Computed values

We ran DD-PBE0 on HSE06 geometries on the point defect Niᵢ in 4H-CSi (4H stacking, roughly C3v configuration with charge +2 and electron spin 1) and found that its total net spin on carbon atoms is 0.58 electrons, its total net spin on nickel atoms is 1.20 electrons and its total net spin on silicon atoms is 0.22 electrons.